Computed values

acid dissociation [TiO(C2H2O4)(H2O)4]²⁺ ⇌ [Ti(C2O4)(OH)(H2O)3]⁺ + H2O + H⁺ in water, ligand, in any protonation state: oxalate; LC-ωPBE-D3(BJ)/SMD//B3LYP-D4 with no outer waters and a literature proton hydration energy (remark: the same calculation in ωB97M-V/SMD missed its lab check; the method's mean absolute error on like measurements is 4.1 log units); pK_a at 25 °C -9.2
dissociation of aqueous C4H8NO4⁺ into H⁺ and C4H7NO4, ligand, in any protonation state: iminodiacetate; PBE0-D3(BJ)/SMD//B3LYP-D4 with no outer waters and a literature proton hydration energy (remark: the same calculation in ωB97M-V/SMD missed its lab check; the method's mean absolute error on like measurements is 3.8 log units); pK_a at 25 °C 1.8
aqueous-phase conversion of [NbO(OH)2(H2O)3]⁺ to [NbO(OH)3(H2O)2] with release of H⁺; DLPNO-CCSD(T)/CBS//B3LYP-D4 plus ωB97M-V/SMD solvation with no outer waters and a literature proton hydration energy (remark: the same calculation in ωB97M-V/SMD missed its lab check; the method's mean absolute error on like measurements is 4.4 log units); pK_a at 25 °C 0.8
aqueous equilibrium [Cu(C2H5O7P2)(H2O)4]⁻ ⇌ [Cu(C2H5O7P2)(OH)(H2O)2]²⁻ + H2O + H⁺, ligand, in any protonation state: 1-hydroxyethane-1,1-diphosphonate; ωB97M-V/SMD//B3LYP-D4 with 12 explicit outer waters (remark: this method missed its lab check; the method's mean absolute error on like measurements is 1.6 log units); pK_a at 25 °C 7.3; ΔG° of reaction at 25 °C 41.7 kJ mol⁻¹
aqueous protolytic equilibrium [W(OH)2(H2O)4]²⁺ ⇄ [W(OH)3(H2O)3]⁺ + H⁺; PBE0-D3(BJ)/SMD//B3LYP-D4 with no outer waters and a literature proton hydration energy (remark: the same calculation in ωB97M-V/SMD missed its lab check; the method's mean absolute error on like measurements is 4.1 log units); pK_a at 25 °C -2.2
the aqueous equilibrium [CaF(H2O)7]⁺ ⇌ [CaF(OH)(H2O)6] + H⁺; r2SCAN-D4/SMD//B3LYP-D4 with no outer waters and a literature proton hydration energy (remark: the same calculation in ωB97M-V/SMD missed its lab check; the method's mean absolute error on like measurements is 4.0 log units); pK_a at 25 °C 16.2
the aqueous equilibrium [NbO(C2H4NO2)(OH)2(H2O)] ⇌ [NbO(C2H4NO2)(OH)3]⁻ + H⁺, ligand, in any protonation state: glycinate; r2SCAN-D4/SMD//B3LYP-D4 with 12 explicit outer waters (remark: the same calculation in ωB97M-V/SMD missed its lab check; the method's mean absolute error on like measurements is 2.6 log units); pK_a at 25 °C 2.9
the aqueous equilibrium [SbF(OH)3]⁻ + H2O ⇌ [SbF(OH)4]²⁻ + H⁺; PBE0-D3(BJ)/SMD//B3LYP-D4 with no outer waters and a literature proton hydration energy (remark: the same calculation in ωB97M-V/SMD missed its lab check; the method's mean absolute error on like measurements is 4.1 log units); pK_a at 25 °C 26.6
loss of H⁺ from C5H9NO4 to give C5H8NO4⁻ in water, ligand, in any protonation state: L-glutamate; r2SCAN-D4/SMD//B3LYP-D4 with no outer waters and a literature proton hydration energy (remark: the same calculation in ωB97M-V/SMD missed its lab check; the method's mean absolute error on like measurements is 3.4 log units); pK_a at 25 °C 4.9
the aqueous equilibrium [Ta(O2)(OH)4(H2O)]⁻ ⇌ [Ta(O2)(OH)5]²⁻ + H⁺, ligand, in any protonation state: peroxide; PBE0-D3(BJ)/SMD//B3LYP-D4 with no outer waters and a literature proton hydration energy (remark: the same calculation in ωB97M-V/SMD missed its lab check; the method's mean absolute error on like measurements is 4.1 log units); pK_a at 25 °C 10.9
aqueous equilibrium [Zn(C6H5O7)(H2O)3]⁻ ⇌ [Zn(C6H5O7)(OH)(H2O)]²⁻ + H2O + H⁺, ligand, in any protonation state: citrate; ωB97M-V/C-PCM//B3LYP-D4 with no outer waters and a literature proton hydration energy (remark: the same calculation in ωB97M-V/SMD missed its lab check); pK_a at 25 °C 9.5
aqueous-phase conversion of [VOCl2(H2O)3]⁺ to [VOCl2(OH)(H2O)2] with release of H⁺; LC-ωPBE-D3(BJ)/SMD//B3LYP-D4 with no outer waters and a literature proton hydration energy (remark: the same calculation in ωB97M-V/SMD missed its lab check; the method's mean absolute error on like measurements is 4.1 log units); pK_a at 25 °C -11.8
[Ce(C3H2O4)(H2O)8]⁺ = [Ce(C3H2O4)(OH)(H2O)6] + H2O + H⁺ (aqueous), ligand, in any protonation state: malonate; PBE0-D3(BJ)/SMD//B3LYP-D4 with 12 explicit outer waters (remark: the same calculation in ωB97M-V/SMD missed its lab check; the method's mean absolute error on like measurements is 2.2 log units); pK_a at 25 °C 1.7
reaction [CoF2(H2O)4] ⇌ [CoF2(OH)(H2O)]⁻ + 2 H2O + H⁺ in aqueous solution; ωB97M-V/C-PCM//B3LYP-D4 with no outer waters and a literature proton hydration energy (remark: the same calculation in ωB97M-V/SMD missed its lab check); pK_a at 25 °C 10.1
aqueous protolytic equilibrium [Ti(OH)(H2O)5]²⁺ ⇄ [Ti(OH)2(H2O)4]⁺ + H⁺; PBE0-D3(BJ)/SMD//B3LYP-D4 with no outer waters and a literature proton hydration energy (remark: the same calculation in ωB97M-V/SMD missed its lab check; the method's mean absolute error on like measurements is 4.1 log units); pK_a at 25 °C 4.7
acid dissociation [Si(C6H6O7)(OH)2(H2O)] ⇌ [Si(C6H6O7)(OH)3]⁻ + H⁺ in water, ligand, in any protonation state: citrate; PBE0-D3(BJ)/SMD//B3LYP-D4 with 12 explicit outer waters (remark: the same calculation in ωB97M-V/SMD missed its lab check; the method's mean absolute error on like measurements is 2.2 log units); pK_a at 25 °C 4.6
[CdF(H2O)5]⁺ = [CdF(OH)(H2O)3] + H2O + H⁺ (aqueous); PBE0-D3(BJ)/SMD//B3LYP-D4 with 12 explicit outer waters (remark: the same calculation in ωB97M-V/SMD missed its lab check; the method's mean absolute error on like measurements is 2.2 log units); pK_a at 25 °C 9.0
aqueous-phase conversion of [CrO2(O2)(OH)]⁻ to [CrO3(O2)]²⁻ with release of H⁺, ligand, in any protonation state: peroxide; PBE0-D3(BJ)/SMD//B3LYP-D4 with no outer waters and a literature proton hydration energy (remark: the same calculation in ωB97M-V/SMD missed its lab check; the method's mean absolute error on like measurements is 4.1 log units); pK_a at 25 °C 16.6
acid dissociation [Cr(H2O)6]²⁺ ⇌ [Cr(OH)(H2O)4]⁺ + H2O + H⁺ in water; LC-ωPBE-D3(BJ)/SMD//B3LYP-D4 with no outer waters and a literature proton hydration energy (remark: the same calculation in ωB97M-V/SMD missed its lab check; the method's mean absolute error on like measurements is 4.1 log units); pK_a at 25 °C 6.9
aqueous protolytic equilibrium [Al(HO2)(H2O)5]²⁺ ⇄ [Al(HO2)(OH)(H2O)4]⁺ + H⁺, ligand, in any protonation state: peroxide; LC-ωPBE-D3(BJ)/SMD//B3LYP-D4 with no outer waters and a literature proton hydration energy (remark: the same calculation in ωB97M-V/SMD missed its lab check; the method's mean absolute error on like measurements is 4.1 log units); pK_a at 25 °C 2.1
the aqueous equilibrium H2SO4 ⇌ HSO4⁻ + H⁺, ligand, in any protonation state: sulfate; DLPNO-CCSD(T)/CBS//B3LYP-D4 plus ωB97M-V/SMD solvation with no outer waters and a literature proton hydration energy (remark: the same calculation in ωB97M-V/SMD missed its lab check; the method's mean absolute error on like measurements is 3.2 log units); pK_a at 25 °C -8.8
the aqueous equilibrium [Ge(C2H4NO2)(OH)3(H2O)] ⇌ [Ge(C2H4NO2)(OH)4]⁻ + H⁺, ligand, in any protonation state: glycinate; r2SCAN-D4/SMD//B3LYP-D4 with no outer waters and a literature proton hydration energy (remark: the same calculation in ωB97M-V/SMD missed its lab check; the method's mean absolute error on like measurements is 4.0 log units); pK_a at 25 °C 5.3
the aqueous equilibrium [RuF(OH)(H2O)4]²⁺ ⇌ [RuF(OH)2(H2O)3]⁺ + H⁺; r2SCAN-D4/SMD//B3LYP-D4 with no outer waters and a literature proton hydration energy (remark: the same calculation in ωB97M-V/SMD missed its lab check; the method's mean absolute error on like measurements is 4.0 log units); pK_a at 25 °C -8.8
aqueous protolytic equilibrium [Sn(C3H4N2)(H2O)3]²⁺ ⇄ [Sn(C3H4N2)(OH)(H2O)2]⁺ + H⁺, ligand, in any protonation state: pyrazole; ωB97M-V/SMD//B3LYP-D4 with 12 explicit outer waters (remark: this method missed its lab check; the method's mean absolute error on like measurements is 1.6 log units); pK_a at 25 °C 1.9; ΔG° of reaction at 25 °C 11.0 kJ mol⁻¹